Relaxed structures from a DFT study of interstitial H at the coincidence interface of Al-terminated θ-CuAl2(001) with Ti(0001)

They can include metastable forms and reference structures, such as a clean host or a free molecule. Learned potentials proposed many of the starting structures, and made any amorphous part.

A periodic cell (Al60Cu30HTi60), relaxed in r2SCAN with the first 33 atoms held:
151
Lattice="6.0007 6.0007 0 -12.0015 6.0007 0 -1.7239 -0.3663 21.6312" pbc="T T T"
Cu -4.832 5.656 0.276
Al -7.832 8.625 0.277
Al -4.163 10.399 0.41
Al -1.536 2.36 0.466
Ti 0.922 6.165 18.392
Ti -7.492 8.605 18.368
Ti -3.84 4.972 18.502
Ti -0.301 1.353 18.566
Ti -6.139 2.636 18.611
Ti 3.599 5.186 18.623
Ti -8.747 3.722 18.656
Ti -0.957 4.064 18.813
Ti -9.323 6.45 18.86
Ti -4.796 7.582 18.874
Ti 1.766 3.114 19.14
Ti -6.548 5.341 19.232
Ti -2.065 6.854 19.246
Ti -3.009 1.9 19.301
Ti -5.499 10.45 19.293
Cu -2.578 4.207 20.701
Cu 0.561 7.338 20.675
Cu -8.02 9.751 20.707
Al -4.906 3.702 20.839
Cu -11.01 6.674 20.825
Al 1.985 5.353 20.946
Al -6.831 7.6 20.859
Al -1.377 0.163 21.082
Al -0.518 2.738 21.098
Al -9.131 5.097 21.092
Al -7.426 2.849 21.201
Al -4.099 6.186 21.247
Cu -3.94 8.69 21.194
Al -0.828 5.589 21.53
Cu -3.822 7.806 1.309
Cu -6.863 10.852 1.304
Cu -0.996 4.825 1.384
Cu 2.05 7.748 1.379
Cu -10.009 7.781 1.394
Cu -6.72 4.521 1.489
Al -7.885 6.681 2.377
Al -5.973 8.686 2.456
Al 0.053 2.768 2.635
Al -2.994 3.803 2.574
Al 3.041 3.832 2.571
Al 1.088 5.735 2.639
Al -1.944 6.8 2.584
Al 4.125 6.763 2.622
Al -2.82 9.738 2.602
Al -10.808 5.701 2.665
Al -4.887 5.788 2.724
Al 0.04 8.605 2.715
Cu -6.872 10.732 3.721
Cu -3.889 1.76 3.775
Cu -0.95 4.779 3.764
Cu -9.886 7.754 3.774
Cu -3.949 7.836 3.771
Cu -6.921 4.786 3.85
Al -1.85 2.722 4.942
Al 3.055 5.679 4.928
Al -3.019 5.764 4.934
Al -7.87 8.737 4.944
Al 0.048 0.803 4.958
Al -4.858 3.819 4.982
Al 1.126 3.841 4.952
Al -8.938 5.746 5.015
Al 0.025 6.846 4.964
Al -5.989 6.862 5.006
Al -1.888 8.745 5.025
Al -4.861 9.84 4.979
Cu -3.891 1.746 6.149
Cu -0.964 4.815 6.132
Cu -6.897 4.773 6.247
Cu -9.931 7.794 6.176
Cu -3.945 7.836 6.201
Cu -6.879 10.759 6.153
Al -1.812 0.777 7.209
Al -1.905 6.902 7.224
Al -5.874 2.7 7.346
Al -0.011 2.795 7.271
Al 3.144 3.753 7.336
Al -3.05 3.873 7.266
Al 1.185 5.639 7.253
Al -10.867 5.77 7.398
Al -4.932 5.846 7.358
Al -7.866 6.841 7.375
Al -5.947 8.763 7.428
Al -2.889 9.829 7.482
Cu -3.706 1.649 8.532
Cu -1.062 4.987 8.516
Cu -10.005 7.849 8.621
Cu -6.799 4.682 8.712
Cu -3.887 7.843 8.703
Cu -6.867 10.8 8.669
Al -0.388 1.174 9.504
Al -1.468 8.227 9.564
Al 2.965 5.249 9.66
Al -3.505 5.612 9.667
Al -8.84 5.86 9.723
Al -4.727 10.024 9.683
Al -2.21 3.237 9.786
Al 0.58 3.686 9.792
Al 0.578 6.439 9.764
Al -7.91 8.706 9.797
Al -4.977 3.222 9.947
Al -5.955 6.808 9.87
Ti -1.452 5.527 11.349
Ti -3.285 1.29 11.41
Ti -10.309 7.785 11.409
Ti -6.975 4.354 11.46
Ti -3.246 8.021 11.484
Ti -6.75 11.578 11.566
Ti -7.784 6.976 11.945
Ti -5.911 8.906 11.856
Ti 1.286 4.979 11.971
Ti -0.883 2.495 12.065
Ti -3.5 3.949 12.076
Ti -0.03 7.614 12.103
H -8.536 3.62 12.21
Ti -9.837 4.937 12.157
Ti -4.902 6.112 12.406
Ti -8.448 9.611 12.387
Ti -2.099 6.962 13.922
Ti -5.611 3.427 14.016
Ti -0.973 4.513 13.992
Ti 3.785 5.727 13.998
Ti -3.163 2.227 14.099
Ti 1.461 3.323 14.104
Ti -8.347 3.595 14.142
Ti -9.44 6.88 14.076
Ti -5.759 10.578 14.094
Ti -6.891 5.756 14.193
Ti -4.524 8.126 14.156
Ti 1.155 6.068 14.414
Ti -0.068 1.19 14.464
Ti -7.19 8.353 14.536
Ti -3.571 4.879 14.689
Ti -0.298 7.57 16.018
Ti -8.681 9.936 16.116
Ti -9.832 5.033 16.194
Ti -1.459 2.754 16.334
Ti -5.097 6.349 16.349
Ti -3.025 0.603 16.506
Ti -6.678 4.166 16.573
Ti 0.727 4.224 16.624
Ti -1.734 5.429 16.632
Ti -10.229 7.713 16.628
Ti -4.159 3.005 16.691
Ti -12.504 5.416 16.68
Ti -7.724 6.597 16.662
Ti -2.915 7.892 16.686
Ti -5.407 8.997 16.652

A slab (Al60Cu30HTi60, net moment 4.7 μB), relaxed in r2SCAN with the first 33 atoms held:
151
Lattice="6.0007 6.0007 0 -12.0015 6.0007 0 0 0 32.61" pbc="T T F"
Ti -7.492 8.605 13.248
Ti 0.922 6.165 13.272
Ti -0.301 1.353 13.446
Ti -3.84 4.972 13.382
Ti 3.599 5.186 13.503
Ti -0.138 8.637 13.491
Ti -2.746 9.723 13.536
Ti -0.957 4.064 13.693
Ti -9.323 6.45 13.74
Ti -4.796 7.582 13.754
Ti 1.766 3.114 14.02
Ti -6.548 5.341 14.112
Ti -2.065 6.854 14.126
Ti -3.009 1.9 14.181
Ti -5.499 10.45 14.173
Cu -2.578 4.207 15.581
Cu 0.561 7.338 15.555
Cu -8.02 9.751 15.587
Al -4.906 3.702 15.719
Cu -11.01 6.674 15.705
Al -6.831 7.6 15.739
Al 1.985 5.353 15.826
Al -0.518 2.738 15.978
Al -9.131 5.097 15.972
Al 4.624 6.164 15.962
Al -4.099 6.186 16.127
Cu -3.94 8.69 16.074
Al -1.425 8.85 16.081
Al -0.828 5.589 16.41
Cu -6.556 5.29 16.787
Al -9.556 8.259 16.788
Al -5.887 10.033 16.922
Al -3.26 1.994 16.977
H -2.727 9.886 5.636
Ti -2.248 5.386 6.648
Ti 2.506 6.689 6.641
Ti 1.318 1.773 6.669
Ti -4.142 3.495 6.694
Ti -7.108 4.246 6.663
Ti 0.575 4.67 6.683
Ti 5.427 5.876 6.678
Ti -7.817 7.096 6.722
Ti -2.997 8.282 6.717
Ti -5.906 9.03 6.721
Ti -9.749 4.909 6.933
Ti -1.341 2.507 6.994
Ti 3.439 3.732 7.119
Ti -4.942 6.151 7.111
Ti -0.185 7.348 7.116
Ti -5.805 3.284 8.909
Ti 1.517 3.346 8.933
Ti -1.039 4.425 8.922
Ti 3.803 5.672 8.885
Ti -9.428 6.814 8.925
Ti -3.26 2.21 8.959
Ti -6.863 5.786 8.968
Ti -2.106 6.968 8.97
Ti -4.613 8.063 8.969
Ti -5.648 10.611 8.953
Ti -0.108 1.275 9.237
Ti 1.137 6.019 9.155
Ti -7.267 8.443 9.248
Ti -2.497 9.667 9.184
Ti -3.698 4.868 9.286
Ti 3.286 3.903 11.043
Ti -0.289 7.474 10.983
Ti -5.099 6.311 11.22
Ti -1.515 2.689 11.256
Ti -9.889 5.054 11.252
Ti -6.74 4.158 11.437
Ti 2.901 6.59 11.371
Ti -4.195 3.048 11.517
Ti 0.667 4.224 11.458
Ti -1.847 5.366 11.464
Ti 5.447 5.455 11.502
Ti -7.745 6.637 11.472
Ti -10.278 7.717 11.475
Ti -5.468 8.983 11.475
Ti -2.941 7.875 11.579
Cu 3.398 4.487 17.821
Cu -5.543 7.425 17.824
Cu 0.266 1.408 17.89
Cu -2.715 4.455 17.905
Cu 0.333 7.376 17.902
Cu -2.448 10.141 17.983
Al -9.604 6.312 18.861
Al -7.691 8.318 18.951
Al -1.66 2.409 19.135
Al -4.706 3.424 19.105
Al 1.292 3.475 19.063
Al -3.661 6.418 19.105
Al 2.392 6.407 19.147
Al -4.551 9.359 19.105
Al -6.598 5.391 19.228
Al -0.645 5.373 19.163
Al -1.684 8.232 19.221
Al -6.547 11.336 19.164
Cu 3.378 4.375 20.234
Cu 0.384 1.389 20.256
Cu -8.647 4.409 20.325
Cu -2.673 4.399 20.297
Cu -5.668 7.442 20.277
Cu 0.377 7.393 20.309
Al -9.616 8.375 21.445
Al -3.599 2.357 21.491
Al -6.6 3.445 21.512
Al -0.606 3.459 21.48
Al 1.303 5.345 21.486
Al -10.674 5.37 21.467
Al -4.713 5.375 21.483
Al -1.692 6.447 21.504
Al 4.312 6.445 21.463
Al -7.714 6.472 21.502
Al -3.604 8.347 21.523
Al -6.611 9.447 21.463
Cu 0.348 1.404 22.658
Cu -8.652 4.405 22.709
Cu -2.663 4.414 22.687
Cu 3.351 4.413 22.66
Cu -5.659 7.416 22.694
Cu 0.355 7.403 22.711
Al -1.71 2.35 23.833
Al 1.306 3.45 23.832
Al -7.712 8.368 23.85
Al -6.6 11.352 23.832
Al -4.711 3.465 23.863
Al -6.603 5.369 23.868
Al -0.596 5.35 23.86
Al -9.603 6.466 23.851
Al -3.6 6.474 23.857
Al 2.404 6.452 23.854
Al -1.697 8.359 23.884
Al -4.708 9.466 23.868
Cu 0.348 1.404 25.114
Cu -2.655 4.409 25.133
Cu 3.345 4.409 25.132
Cu -8.656 4.41 25.166
Cu -5.661 7.422 25.155
Cu 0.354 7.406 25.168
Al -3.546 2.316 26.078
Al -6.55 3.514 26.1
Al -0.583 3.469 26.078
Al 1.256 5.297 26.081
Al -4.721 5.353 26.1
Al -7.754 6.512 26.092
Al -1.732 6.476 26.105
Al 4.284 6.479 26.08
Al -9.597 8.346 26.1
Al -3.568 8.315 26.1
Al -6.582 9.509 26.093
Al -4.741 11.337 26.091

A slab (Al60Cu30HTi60, net moment 6.9 μB), relaxed in r2SCAN with the first 33 atoms held:
151
Lattice="6.0007 6.0007 0 -12.0015 6.0007 0 0 0 32.61" pbc="T T F"
Ti -7.492 8.605 13.248
Ti 0.922 6.165 13.272
Ti -0.301 1.353 13.446
Ti -3.84 4.972 13.382
Ti 3.599 5.186 13.503
Ti -0.138 8.637 13.491
Ti -2.746 9.723 13.536
Ti -0.957 4.064 13.693
Ti -9.323 6.45 13.74
Ti -4.796 7.582 13.754
Ti 1.766 3.114 14.02
Ti -6.548 5.341 14.112
Ti -2.065 6.854 14.126
Ti -3.009 1.9 14.181
Ti -5.499 10.45 14.173
Cu -2.578 4.207 15.581
Cu 0.561 7.338 15.555
Cu -8.02 9.751 15.587
Al -4.906 3.702 15.719
Cu -11.01 6.674 15.705
Al -6.831 7.6 15.739
Al 1.985 5.353 15.826
Al -0.518 2.738 15.978
Al -9.131 5.097 15.972
Al 4.624 6.164 15.962
Al -4.099 6.186 16.127
Cu -3.94 8.69 16.074
Al -1.425 8.85 16.081
Al -0.828 5.589 16.41
Cu -6.556 5.29 16.787
Al -9.556 8.259 16.788
Al -5.887 10.033 16.922
Al -3.26 1.994 16.977
H -0.587 5.923 5.664
Ti 0.606 4.69 6.622
Ti 1.289 1.799 6.696
Ti -4.183 3.476 6.722
Ti -7.075 4.224 6.654
Ti -2.237 5.425 6.684
Ti 5.417 5.878 6.705
Ti 2.496 6.616 6.674
Ti -7.844 7.092 6.721
Ti -3.008 8.285 6.736
Ti -5.913 9.015 6.72
Ti -1.346 2.505 7.031
Ti -9.75 4.919 7.004
Ti -0.195 7.285 6.99
Ti 3.453 3.728 7.075
Ti -4.96 6.145 7.116
Ti -5.836 3.266 8.898
Ti 1.524 3.361 8.918
Ti -1.024 4.431 8.909
Ti 3.797 5.655 8.891
Ti -9.441 6.824 8.938
Ti -3.265 2.201 8.957
Ti -6.873 5.786 8.963
Ti -2.095 6.988 8.965
Ti -4.619 8.056 8.971
Ti -5.652 10.605 8.959
Ti 1.118 6.034 9.141
Ti -7.275 8.444 9.244
Ti -2.515 9.684 9.206
Ti -0.119 1.277 9.264
Ti -3.694 4.855 9.269
Ti -0.295 7.469 11.001
Ti 3.28 3.895 11.059
Ti -5.099 6.304 11.208
Ti -1.527 2.691 11.259
Ti -9.899 5.058 11.265
Ti -6.743 4.157 11.434
Ti 0.66 4.229 11.443
Ti 2.89 6.587 11.369
Ti 1.719 1.72 11.479
Ti -4.202 3.045 11.513
Ti -1.855 5.364 11.456
Ti 5.438 5.45 11.503
Ti -7.747 6.636 11.47
Ti -5.473 8.977 11.47
Ti -2.946 7.872 11.581
Cu 3.398 4.488 17.821
Cu -5.543 7.426 17.824
Cu 0.266 1.408 17.89
Cu -2.715 4.456 17.905
Cu 0.332 7.377 17.901
Cu -2.448 10.141 17.983
Al -9.605 6.313 18.861
Al -7.692 8.318 18.951
Al -1.661 2.409 19.135
Al -4.707 3.425 19.105
Al 1.291 3.476 19.062
Al -3.662 6.419 19.105
Al 2.391 6.408 19.146
Al -4.552 9.36 19.105
Al -6.598 5.392 19.227
Al -0.645 5.374 19.163
Al -1.685 8.232 19.221
Al -6.548 11.337 19.164
Cu 3.378 4.375 20.234
Cu 0.384 1.389 20.256
Cu -8.647 4.41 20.324
Cu -2.673 4.399 20.296
Cu -5.668 7.443 20.277
Cu 0.376 7.394 20.309
Al -9.617 8.376 21.445
Al -3.599 2.358 21.491
Al -6.6 3.446 21.512
Al -0.606 3.46 21.48
Al 1.302 5.346 21.485
Al -10.675 5.37 21.466
Al -4.714 5.376 21.483
Al -1.692 6.448 21.504
Al 4.311 6.445 21.463
Al -7.715 6.473 21.501
Al -3.604 8.348 21.523
Al -6.612 9.448 21.462
Cu 0.347 1.404 22.658
Cu -8.653 4.406 22.708
Cu -2.663 4.415 22.687
Cu 3.351 4.413 22.66
Cu -5.66 7.417 22.694
Cu 0.354 7.404 22.711
Al -1.71 2.351 23.833
Al 1.305 3.451 23.832
Al -7.713 8.369 23.849
Al -6.6 11.353 23.832
Al -4.712 3.466 23.863
Al -6.604 5.37 23.868
Al -0.597 5.351 23.86
Al -9.604 6.467 23.851
Al -3.6 6.474 23.857
Al 2.403 6.453 23.854
Al -1.697 8.36 23.884
Al -4.709 9.467 23.868
Cu 0.348 1.405 25.114
Cu -2.656 4.41 25.133
Cu 3.345 4.41 25.131
Cu -8.657 4.411 25.166
Cu -5.662 7.423 25.155
Cu 0.354 7.406 25.168
Al -3.547 2.317 26.078
Al -6.551 3.514 26.1
Al -0.584 3.47 26.078
Al 1.256 5.298 26.08
Al -4.722 5.353 26.1
Al -7.754 6.513 26.092
Al -1.733 6.477 26.104
Al 4.283 6.48 26.08
Al -9.598 8.347 26.1
Al -3.569 8.315 26.1
Al -6.582 9.51 26.092
Al -4.741 11.338 26.091

A slab (Al60Cu30HTi60, net moment 9 μB), relaxed in r2SCAN with the first 33 atoms held:
151
Lattice="6.0007 6.0007 0 -12.0015 6.0007 0 0 0 32.61" pbc="T T F"
Ti -7.492 8.605 13.248
Ti 0.922 6.165 13.272
Ti -0.301 1.353 13.446
Ti -3.84 4.972 13.382
Ti 3.599 5.186 13.503
Ti -0.138 8.637 13.491
Ti -2.746 9.723 13.536
Ti -0.957 4.064 13.693
Ti -9.323 6.45 13.74
Ti -4.796 7.582 13.754
Ti 1.766 3.114 14.02
Ti -6.548 5.341 14.112
Ti -2.065 6.854 14.126
Ti -3.009 1.9 14.181
Ti -5.499 10.45 14.173
Cu -2.578 4.207 15.581
Cu 0.561 7.338 15.555
Cu -8.02 9.751 15.587
Al -4.906 3.702 15.719
Cu -11.01 6.674 15.705
Al -6.831 7.6 15.739
Al 1.985 5.353 15.826
Al -0.518 2.738 15.978
Al -9.131 5.097 15.972
Al 4.624 6.164 15.962
Al -4.099 6.186 16.127
Cu -3.94 8.69 16.074
Al -1.425 8.85 16.081
Al -0.828 5.589 16.41
Cu -6.556 5.29 16.787
Al -9.556 8.259 16.788
Al -5.887 10.033 16.922
Al -3.26 1.994 16.977
Ti -2.126 5.572 6.45
Ti -6.841 4.268 6.484
Ti 5.347 5.849 6.639
Ti 2.485 6.763 6.634
Ti -2.965 8.243 6.614
Ti 1.299 1.763 6.705
Ti 0.68 4.7 6.687
Ti -7.845 7.038 6.698
Ti -5.877 8.991 6.727
Ti -3.962 3.619 6.812
Ti -1.334 2.491 7.016
Ti 3.446 3.71 7.123
Ti -9.778 4.965 7.051
Ti -0.16 7.354 7.108
Ti -4.846 6.198 7.195
H -2.403 9.821 7.34
Ti -5.745 3.315 8.906
Ti -1.05 4.454 8.857
Ti 3.777 5.668 8.875
Ti -3.252 2.187 9.01
Ti 1.494 3.342 8.951
Ti -6.841 5.796 8.956
Ti -9.41 6.845 8.971
Ti -2.119 6.966 8.954
Ti -4.561 8.13 8.994
Ti -5.685 10.62 8.953
Ti -0.105 1.252 9.246
Ti 1.132 6.014 9.175
Ti -7.236 8.43 9.239
Ti -2.41 9.647 9.209
Ti -3.652 4.84 9.399
Ti 3.3 3.892 11.027
Ti -0.286 7.508 10.959
Ti -1.495 2.709 11.227
Ti -9.878 5.053 11.21
Ti -5.086 6.342 11.193
Ti -6.694 4.176 11.445
Ti 2.922 6.579 11.381
Ti 0.686 4.22 11.471
Ti -1.802 5.381 11.469
Ti -7.731 6.633 11.478
Ti -10.267 7.714 11.494
Ti -5.453 8.992 11.495
Ti -6.545 11.447 11.511
Ti -4.176 3.018 11.565
Ti -2.927 7.876 11.587
Cu 3.398 4.487 17.821
Cu -5.543 7.426 17.824
Cu 0.266 1.408 17.89
Cu -2.716 4.456 17.905
Cu 0.332 7.377 17.902
Cu -2.448 10.141 17.983
Al -9.605 6.312 18.861
Al -7.692 8.318 18.951
Al -1.661 2.41 19.135
Al -4.707 3.425 19.104
Al 1.291 3.476 19.062
Al -3.662 6.419 19.105
Al 2.391 6.408 19.146
Al -4.551 9.36 19.105
Al -6.598 5.392 19.228
Al -0.645 5.373 19.163
Al -1.685 8.232 19.221
Al -6.547 11.337 19.164
Cu 3.378 4.375 20.234
Cu 0.384 1.389 20.256
Cu -8.647 4.41 20.325
Cu -2.673 4.399 20.297
Cu -5.668 7.443 20.278
Cu 0.376 7.394 20.309
Al -9.617 8.376 21.445
Al -3.599 2.358 21.491
Al -6.6 3.446 21.512
Al -0.606 3.46 21.48
Al 1.302 5.346 21.486
Al -10.675 5.37 21.467
Al -4.714 5.376 21.483
Al -1.692 6.448 21.505
Al 4.311 6.445 21.463
Al -7.715 6.472 21.502
Al -3.604 8.348 21.523
Al -6.612 9.448 21.462
Cu 0.347 1.404 22.658
Cu -8.653 4.406 22.709
Cu -2.663 4.415 22.687
Cu 3.351 4.413 22.66
Cu -5.659 7.417 22.694
Cu 0.354 7.404 22.711
Al -1.71 2.351 23.833
Al 1.306 3.451 23.832
Al -7.713 8.369 23.85
Al -6.6 11.353 23.832
Al -4.712 3.466 23.863
Al -6.604 5.37 23.869
Al -0.597 5.351 23.861
Al -9.604 6.467 23.852
Al -3.6 6.474 23.857
Al 2.403 6.453 23.854
Al -1.697 8.36 23.884
Al -4.709 9.467 23.868
Cu 0.348 1.405 25.114
Cu -2.655 4.409 25.134
Cu 3.345 4.41 25.131
Cu -8.657 4.411 25.167
Cu -5.662 7.423 25.155
Cu 0.354 7.407 25.168
Al -3.546 2.316 26.078
Al -6.551 3.515 26.101
Al -0.584 3.47 26.078
Al 1.256 5.298 26.081
Al -4.722 5.354 26.1
Al -7.754 6.513 26.092
Al -1.733 6.477 26.105
Al 4.284 6.48 26.08
Al -9.597 8.347 26.101
Al -3.569 8.316 26.1
Al -6.583 9.51 26.093
Al -4.742 11.337 26.091

A slab (Al60Cu30HTi60, net moment 2.2 μB), relaxed in r2SCAN with the first 33 atoms held:
151
Lattice="6.0007 6.0007 0 -12.0015 6.0007 0 0 0 32.61" pbc="T T F"
Ti -7.492 8.605 13.248
Ti 0.922 6.165 13.272
Ti -0.301 1.353 13.446
Ti -3.84 4.972 13.382
Ti 3.599 5.186 13.503
Ti -0.138 8.637 13.491
Ti -2.746 9.723 13.536
Ti -0.957 4.064 13.693
Ti -9.323 6.45 13.74
Ti -4.796 7.582 13.754
Ti 1.766 3.114 14.02
Ti -6.548 5.341 14.112
Ti -2.065 6.854 14.126
Ti -3.009 1.9 14.181
Ti -5.499 10.45 14.173
Cu -2.578 4.207 15.581
Cu 0.561 7.338 15.555
Cu -8.02 9.751 15.587
Al -4.906 3.702 15.719
Cu -11.01 6.674 15.705
Al -6.831 7.6 15.739
Al 1.985 5.353 15.826
Al -0.518 2.738 15.978
Al -9.131 5.097 15.972
Al 4.624 6.164 15.962
Al -4.099 6.186 16.127
Cu -3.94 8.69 16.074
Al -1.425 8.85 16.081
Al -0.828 5.589 16.41
Cu -6.556 5.29 16.787
Al -9.556 8.259 16.788
Al -5.887 10.033 16.922
Al -3.26 1.994 16.977
H -3.567 6.632 5.705
Ti -2.293 5.447 6.609
Ti 1.292 1.793 6.694
Ti -4.113 3.506 6.744
Ti -7.098 4.241 6.661
Ti 0.635 4.678 6.695
Ti 5.438 5.903 6.701
Ti 2.483 6.697 6.665
Ti -7.784 7.091 6.741
Ti -3.011 8.26 6.73
Ti -5.936 9.063 6.725
Ti -1.347 2.511 7.008
Ti -9.746 4.922 7.019
Ti -4.925 6.159 7.011
Ti 3.437 3.711 7.062
Ti -0.181 7.297 7.109
Ti -5.82 3.268 8.896
Ti 1.522 3.345 8.938
Ti -1.047 4.433 8.888
Ti 3.792 5.652 8.864
Ti -9.429 6.817 8.933
Ti -4.641 8.048 8.937
Ti -3.257 2.194 8.985
Ti -6.859 5.779 8.964
Ti -2.118 6.96 8.969
Ti -5.653 10.607 8.974
Ti 1.128 6.019 9.179
Ti -2.506 9.658 9.2
Ti -0.122 1.278 9.252
Ti -3.712 4.859 9.288
Ti -7.288 8.45 9.259
Ti -0.299 7.474 10.997
Ti 3.277 3.901 11.066
Ti -5.097 6.307 11.23
Ti -1.521 2.692 11.262
Ti -9.891 5.055 11.251
Ti -6.741 4.156 11.429
Ti -1.854 5.36 11.448
Ti 2.9 6.587 11.369
Ti -4.201 3.041 11.523
Ti 0.661 4.22 11.457
Ti 5.444 5.448 11.505
Ti -7.745 6.635 11.47
Ti -10.281 7.714 11.474
Ti -5.47 8.976 11.463
Ti -2.946 7.869 11.58
Cu 3.398 4.487 17.821
Cu -5.543 7.425 17.824
Cu 0.266 1.408 17.89
Cu -2.716 4.455 17.905
Cu 0.333 7.376 17.902
Cu -2.448 10.141 17.983
Al -9.605 6.312 18.861
Al -7.692 8.318 18.951
Al -1.661 2.409 19.135
Al -4.707 3.424 19.104
Al 1.291 3.475 19.062
Al -3.661 6.418 19.105
Al 2.392 6.408 19.147
Al -4.551 9.359 19.105
Al -6.598 5.391 19.228
Al -0.645 5.373 19.163
Al -1.684 8.232 19.22
Al -6.548 11.336 19.164
Cu 3.378 4.375 20.234
Cu 0.384 1.388 20.256
Cu -8.647 4.409 20.325
Cu -2.673 4.399 20.296
Cu -5.668 7.442 20.277
Cu 0.377 7.393 20.309
Al -9.617 8.375 21.445
Al -3.599 2.357 21.491
Al -6.6 3.445 21.512
Al -0.606 3.459 21.48
Al 1.302 5.345 21.485
Al -10.675 5.37 21.467
Al -4.714 5.375 21.483
Al -1.692 6.447 21.504
Al 4.312 6.445 21.463
Al -7.714 6.472 21.502
Al -3.604 8.347 21.523
Al -6.612 9.447 21.462
Cu 0.347 1.404 22.658
Cu -8.653 4.405 22.709
Cu -2.663 4.414 22.687
Cu 3.351 4.413 22.659
Cu -5.659 7.416 22.694
Cu 0.355 7.403 22.711
Al -1.71 2.35 23.833
Al 1.306 3.451 23.832
Al -7.712 8.368 23.849
Al -6.6 11.352 23.832
Al -4.712 3.465 23.863
Al -6.604 5.369 23.869
Al -0.597 5.35 23.86
Al -9.604 6.466 23.852
Al -3.6 6.473 23.857
Al 2.404 6.452 23.853
Al -1.697 8.359 23.884
Al -4.709 9.466 23.868
Cu 0.348 1.405 25.115
Cu -2.655 4.408 25.133
Cu 3.345 4.409 25.131
Cu -8.657 4.41 25.167
Cu -5.662 7.422 25.155
Cu 0.354 7.406 25.167
Al -3.547 2.316 26.078
Al -6.551 3.514 26.1
Al -0.582 3.471 26.078
Al 1.257 5.299 26.08
Al -4.721 5.353 26.1
Al -7.755 6.513 26.092
Al -1.732 6.475 26.104
Al 4.283 6.479 26.08
Al -9.597 8.347 26.1
Al -3.568 8.314 26.099
Al -6.583 9.509 26.093
Al -4.742 11.336 26.091

A slab (Al60Cu30HTi60, net moment 9.8 μB), relaxed in r2SCAN with the first 33 atoms held:
151
Lattice="6.0007 6.0007 0 -12.0015 6.0007 0 0 0 32.61" pbc="T T F"
Ti -7.492 8.605 13.248
Ti 0.922 6.165 13.272
Ti -0.301 1.353 13.446
Ti -3.84 4.972 13.382
Ti 3.599 5.186 13.503
Ti -0.138 8.637 13.491
Ti -2.746 9.723 13.536
Ti -0.957 4.064 13.693
Ti -9.323 6.45 13.74
Ti -4.796 7.582 13.754
Ti 1.766 3.114 14.02
Ti -6.548 5.341 14.112
Ti -2.065 6.854 14.126
Ti -3.009 1.9 14.181
Ti -5.499 10.45 14.173
Cu -2.578 4.207 15.581
Cu 0.561 7.338 15.555
Cu -8.02 9.751 15.587
Al -4.906 3.702 15.719
Cu -11.01 6.674 15.705
Al -6.831 7.6 15.739
Al 1.985 5.353 15.826
Al -0.518 2.738 15.978
Al -9.131 5.097 15.972
Al 4.624 6.164 15.962
Al -4.099 6.186 16.127
Cu -3.94 8.69 16.074
Al -1.425 8.85 16.081
Al -0.828 5.589 16.41
Cu -6.556 5.29 16.787
Al -9.556 8.259 16.788
Al -5.887 10.033 16.922
Al -3.26 1.994 16.977
H -3.541 6.62 5.66
Ti -2.276 5.454 6.618
Ti 2.509 6.67 6.642
Ti 1.322 1.777 6.677
Ti -7.103 4.223 6.669
Ti 0.6 4.666 6.692
Ti 5.414 5.876 6.69
Ti -7.787 7.067 6.731
Ti -3.024 8.243 6.693
Ti -5.897 9.043 6.714
Ti -4.166 3.513 6.756
Ti -1.354 2.511 6.985
Ti -9.775 4.928 6.966
Ti -4.913 6.135 6.958
Ti 3.429 3.724 7.109
Ti -0.176 7.327 7.123
Ti -5.824 3.265 8.922
Ti 1.511 3.342 8.942
Ti -1.056 4.427 8.897
Ti 3.795 5.659 8.889
Ti -6.828 5.79 8.941
Ti -9.429 6.803 8.933
Ti -4.649 8.018 8.929
Ti -3.259 2.204 8.964
Ti -2.103 6.976 8.964
Ti -5.649 10.607 8.963
Ti -0.122 1.281 9.234
Ti 1.131 6.017 9.166
Ti -7.291 8.454 9.245
Ti -2.526 9.676 9.155
Ti -3.718 4.878 9.278
Ti -0.295 7.464 11
Ti 3.277 3.901 11.054
Ti -1.522 2.688 11.262
Ti -9.893 5.046 11.263
Ti -5.1 6.299 11.252
Ti -6.757 4.154 11.425
Ti -1.86 5.361 11.449
Ti 2.896 6.59 11.372
Ti -4.203 3.048 11.516
Ti 0.659 4.221 11.458
Ti 5.443 5.453 11.5
Ti -7.748 6.639 11.459
Ti -10.284 7.712 11.473
Ti -5.479 8.973 11.458
Ti -2.948 7.879 11.568
Cu 3.398 4.487 17.821
Cu -5.543 7.425 17.824
Cu 0.266 1.408 17.89
Cu -2.716 4.455 17.905
Cu 0.333 7.376 17.902
Cu -2.448 10.141 17.983
Al -9.605 6.312 18.86
Al -7.692 8.318 18.951
Al -1.661 2.409 19.135
Al -4.707 3.424 19.105
Al 1.292 3.475 19.062
Al -3.661 6.418 19.105
Al 2.391 6.407 19.147
Al -4.552 9.359 19.105
Al -6.598 5.391 19.228
Al -0.645 5.373 19.163
Al -1.684 8.232 19.22
Al -6.547 11.336 19.164
Cu 3.378 4.375 20.234
Cu 0.384 1.389 20.256
Cu -8.647 4.409 20.324
Cu -2.673 4.399 20.296
Cu -5.668 7.442 20.277
Cu 0.377 7.393 20.309
Al -9.617 8.375 21.445
Al -3.599 2.357 21.491
Al -6.6 3.445 21.512
Al -0.606 3.459 21.48
Al 1.302 5.345 21.485
Al -10.675 5.37 21.466
Al -4.714 5.375 21.483
Al -1.692 6.447 21.504
Al 4.312 6.445 21.463
Al -7.715 6.472 21.501
Al -3.604 8.347 21.523
Al -6.612 9.447 21.462
Cu 0.347 1.404 22.658
Cu -8.653 4.405 22.708
Cu -2.663 4.414 22.687
Cu 3.351 4.413 22.66
Cu -5.659 7.416 22.694
Cu 0.355 7.403 22.711
Al -1.71 2.351 23.833
Al 1.306 3.451 23.832
Al -7.712 8.369 23.85
Al -6.6 11.352 23.832
Al -4.712 3.465 23.863
Al -6.603 5.369 23.868
Al -0.597 5.35 23.86
Al -9.604 6.466 23.851
Al -3.6 6.474 23.857
Al 2.404 6.452 23.854
Al -1.697 8.359 23.884
Al -4.709 9.466 23.868
Cu 0.348 1.405 25.114
Cu -2.655 4.409 25.133
Cu 3.345 4.41 25.131
Cu -8.657 4.41 25.166
Cu -5.661 7.422 25.155
Cu 0.354 7.406 25.168
Al -3.547 2.316 26.078
Al -6.551 3.513 26.1
Al -0.584 3.469 26.078
Al 1.256 5.297 26.08
Al -4.722 5.352 26.1
Al -7.754 6.512 26.092
Al -1.733 6.476 26.104
Al 4.284 6.479 26.08
Al -9.597 8.346 26.1
Al -3.569 8.315 26.1
Al -6.582 9.509 26.092
Al -4.741 11.337 26.091
